Computed values

Q: What does PBE0-D3(BJ)//ωB97X-D3(BJ) give for the gas-phase dissociative ionization e⁻ + AuMe3 → AuMe2 + CH3⁺ + 2 e⁻ (remark: not checked against measurements)?
A: The thermodynamic energy threshold E_thr at 0 K is 11.68 eV.

Q: What does ωB97M-V//ωB97X-D3(BJ) give for the gas-phase dissociative electron attachment e⁻ + MoF5(NHtBu) → MoF4(NHtBu)⁻ + F (remark: not checked against measurements)?
A: The thermodynamic energy threshold E_thr at 0 K is 0.53 eV.

Q: What does B2GP-PLYP-D3(BJ)//ωB97X-D3(BJ) give for the gas-phase dissociative electron attachment e⁻ + BH2(OEt) → BH(OEt)⁻ + H (remark: not checked against measurements)?
A: The thermodynamic energy threshold E_thr at 0 K is 4.38 eV.

Q: What does ωB97M-V//ωB97X-D3(BJ) give for the gas-phase dissociative electron attachment e⁻ + ZrBr3 → ZrBr2⁻ + Br (remark: not checked against measurements; a ground state's spin is unsure)?
A: The thermodynamic energy threshold E_thr at 0 K is 2.84 eV.

Q: What does CCSD(T)//ωB97X-D3(BJ) give for the gas-phase ion-pair formation e⁻ + Zn(nBu) → Zn⁺ + nBu⁻ + e⁻ (remark: not checked against measurements)?
A: The thermodynamic energy threshold E_thr at 0 K is 9.95 eV.

Q: What does PBE0-D3(BJ)//ωB97X-D3(BJ) give for the IrF5 + F⁺ + 2e⁻ channel in the electron ionization of gas-phase IrF6 (remark: not checked against measurements; includes a large, rough spin-orbit shift)?
A: The thermodynamic energy threshold E_thr at 0 K is 20.51 eV.

Q: What does ωB97M-V//ωB97X-D3(BJ) give for the gas-phase DEA reaction TeOF4 + e⁻ → TeOF3⁻ + F (remark: not checked against measurements)?
A: The thermodynamic energy threshold E_thr at 0 K is -1.62 eV.

Q: What does PBE0-D3(BJ)//ωB97X-D3(BJ) give for the gas-phase dissociative electron attachment e⁻ + In(dmp) → In + dmp⁻ (dmp: 3-dimethylaminopropyl) (remark: not checked against measurements)?
A: The thermodynamic energy threshold E_thr at 0 K is 2.49 eV.